Pt2NbS3Se3 in Cm; r2SCAN+D3(BJ) (remark: without LO-TO splitting); highest-frequency Γ mode without LO–TO splitting: 402 cm-1
CuMo2Nb in P4/mmm; MACE-MPA-0 (machine-learned potential) (remark: without LO-TO splitting); highest-frequency Γ mode without LO–TO splitting: 210 cm-1
AuMoZr2 in Fm-3m, biaxial ε∥ = +1%, (001) plane; HISS (remark: without LO-TO splitting); highest-frequency Γ mode without LO–TO splitting: 202 cm-1
Pd2B in Pnnm, -3.6% equibiaxial strain in (100), other strain components zero; r2SCAN (remark: without LO-TO splitting); highest-frequency Γ mode without LO–TO splitting: 643 cm-1
CsCl2 in C2/m; r2SCAN (remark: without LO-TO splitting); highest-frequency Γ mode without LO–TO splitting: 341 cm-1
BiScS3 in R3c, uniaxial [1-100] strain of +0.8%; r2SCAN (remark: without LO-TO splitting); highest-frequency Γ mode without LO–TO splitting: 340 cm-1
rutile VO2 in P42/mnm, biaxial ε∥ = +1.5%, (110) plane; HSEsol (remark: doubtful: the result may have an error that comes from the set-up or the analysis; without LO-TO splitting); highest-frequency Γ mode without LO–TO splitting: 779 cm-1 [experiment: unstrained VO2 (low-temperature phase, P21/c): highest zone-centre phonon = 710 cm⁻¹ (infrared-active, E perpendicular to a_m, infrared spectroscopy)]
MnSeF in P3m1, +0.75% shear deformation between [11-20] and [1-100]; r2SCAN+rVV10 (remark: without LO-TO splitting); highest-frequency Γ mode without LO–TO splitting: 313 cm-1
TiAg2SeTe2 in Cmc21; PET-OMat-S (machine-learned potential) (remark: without LO-TO splitting); highest-frequency Γ mode without LO–TO splitting: 292 cm-1
hexagonal SnNi3, uniaxial [1-100] strain of -1.2%; HSE06 (remark: without LO-TO splitting); highest-frequency Γ mode without LO–TO splitting: 265 cm-1
InSnAg4 in P4/mmm; PBEsol (remark: without LO-TO splitting); highest-frequency Γ mode without LO–TO splitting: 145 cm-1
Rh6Zr2B in Fm-3m; PET-MAD-S 1.6 (machine-learned potential) (remark: without LO-TO splitting); highest-frequency Γ mode without LO–TO splitting: 600 cm-1
GaAlP2 in R3m, +1.5% biaxial strain in the (0001) plane, other dimensions held; PBEsol (remark: without LO-TO splitting); highest-frequency Γ mode without LO–TO splitting: 422 cm-1
BaGeAs2O8 in C2/m, biaxial ε∥ = -0.5%, (001) plane; r2SCAN (remark: without LO-TO splitting); highest-frequency Γ mode without LO–TO splitting: 938 cm-1
Nb4SiC2P in P-6m2; PET-OMAD-S (machine-learned potential) (remark: without LO-TO splitting); highest-frequency Γ mode without LO–TO splitting: 609 cm-1
baddeleyite-type TiO2 in P21/c, biaxial ε∥ = +1.5%, (001) plane; PBEsol (remark: without LO-TO splitting); highest-frequency Γ mode without LO–TO splitting: 754 cm-1 [experiment: unstrained TiO2 (rutile, P42/mnm): highest zone-centre phonon = 826 cm⁻¹ (B2g, highest Raman-active mode)]
Zr2S in P63/mmc; PET-OMat-S (machine-learned potential) (remark: without LO-TO splitting); highest-frequency Γ mode without LO–TO splitting: 314 cm-1
TaTiC in R3m; HSE06 (remark: without LO-TO splitting); highest-frequency Γ mode without LO–TO splitting: 700 cm-1
SnSi5 in I-4m2; PBEsol (remark: without LO-TO splitting); highest-frequency Γ mode without LO–TO splitting: 477 cm-1
TlAgS in Pnma; r2SCAN (remark: without LO-TO splitting); highest-frequency Γ mode without LO–TO splitting: 266 cm-1
Al2CuNiPt2Ti2 in P-4m2, uniaxial [001] strain of -1%; MACE-MPA-0 (machine-learned potential) (remark: without LO-TO splitting); highest-frequency Γ mode without LO–TO splitting: 302 cm-1
Li3WO3F3 in R3; HSE06 (remark: without LO-TO splitting); highest-frequency Γ mode without LO–TO splitting: 971 cm-1
VAg3Te4 in P-43m; r2SCAN (remark: without LO-TO splitting); highest-frequency Γ mode without LO–TO splitting: 259 cm-1
Lu2LaF3At6 in Cm; PET-MAD-S 1.6+D3(BJ) (machine-learned potential) (remark: without LO-TO splitting); highest-frequency Γ mode without LO–TO splitting: 288 cm-1